* monoclinic Na4H2O2BrCl (space group Pm): PBEsol+D3 formation energy from the elements -1.77 eV atom⁻¹
* trigonal TlAl3P4 (space group P3m1): rSCAN (remark: doubtful: it includes the strain energy of another functional's geometry) formation energy from the elements -0.51 eV atom⁻¹
* orthorhombic NbCo2B4 (space group Immm): BEEF-vdW formation energy from the elements -0.52 eV atom⁻¹
* tetragonal Cu2AuIn (space group P4/mmm): PET-OMat-S (machine-learned potential) formation energy from the elements -0.05 eV atom⁻¹
* hexagonal ScTlSSe (space group P-6m2): r2SCAN+rVV10 volume per atom 24.2 A^3/atom
* tetragonal VNi5 (space group P4/mmm): r2SCAN+rVV10 net spin moment 0.47 μ_B/atom
* orthorhombic Nb3MoRu2 (space group Cmmm): HISS lowest zone-center optical phonon frequency (negative if imaginary) 130.0 cm⁻¹
* rhombohedral CaMgAsCl (space group R-3m): PET-OMAD-S+D3(BJ) (machine-learned potential) (remark: without LO-TO splitting) highest Γ-point phonon frequency 295 cm⁻¹
* tetragonal Ta8Ge3C (space group P422): r2SCAN meta-GGA average DOS within approximately ±0.4 eV of the Fermi level 0.471 states/eV per atom
* hexagonal Ta4GaGeC2 (space group P-6m2): r2SCAN meta-GGA formation energy from the elements -0.57 eV atom⁻¹
* trigonal Ba2MgAu (space group P3m1): SG4 (remark: doubtful: it includes the strain energy of another functional's geometry) formation energy from the elements -0.27 eV atom⁻¹
* tetragonal ordered Sn0.3Si0.7 (space group I-4m2), -1.5% (001) biaxial strain: GGA-PBEsol average DOS within approximately ±0.2 eV of the Fermi level 0.196 states/eV per atom, strain energy per atom 3.811 meV/atom, direction-averaged in-plane stress σ_ip (positive for tension) -1.547 GPa